First-principles data

| compound | symmetry | theory | bulk modulus K [GPa] | lab value |
|---|---|---|---|---|
| Ni5O8 | R-3m | r2SCAN+U | 131 | - |
| GaMo2N | P6_3/mmc | PBEsol | 238 | - |
| ZrSiSb | Pnma | r2SCAN | 107 | - |
| CsC7Bi3 | Pc | r2SCAN | 47 | - |
| Li3Zn4GaAl2Si10S10 | Cm | r2SCAN+rVV10 | 68 | - |
| Sc2BrF5 | P4/mmm | r2SCAN | 81 | - |
| MgRb2Cl4 | I4/mmm | r2SCAN+rVV10 | 26 | - |
| InNb3C2 | P6_3/mmc | r2SCAN | 199 | - |
| ordered Mg0.3Zn0.7F2 | P2/m | r2SCAN | 112 | - |
| In2Ti2Mo2N3 | R-3m | r2SCAN | 191 | - |
| Rb3As2Br9 | P-3m1 | r2SCAN+rVV10 | 18 | - |
| Cu2CaO4 | Fmmm | r2SCAN | 89 | - |
| HfTi3Ru4 | Im-3m | r2SCAN | 222 | - |
| Ba2Pt2Al | Fdd2 | r2SCAN | 54 | - |
| ordered Ge0.5Si0.5O2 | C2 | r2SCAN | 42 | - |
| NbGaSi22O48 | P1 | r2SCAN+rVV10 | 40 | - |
| MgCa3TeSe3 | P4/mmm | r2SCAN+rVV10 | 53 | - |
| AmN | Fm-3m | r2SCAN | 152 | - |
| Ca3GeSe2S2 | Cm | r2SCAN+rVV10 | 51 | - |
| Ti16IrPt15Ge16 | I-43m | r2SCAN | 169 | - |
| PbSi9O20 | I-4 | r2SCAN | 27 | - |
| SnTe | Pnma | r2SCAN | 19 | SnTe (cubic, Fm-3m): bulk modulus 43.3 GPa (single crystal, 250 K, from single-crystal elastic constants) |
| Na3GeTe3 | P2_1/c | r2SCAN+rVV10 | 20 | - |
| TaMgBiO6 | P-42_1m | r2SCAN | 163 | - |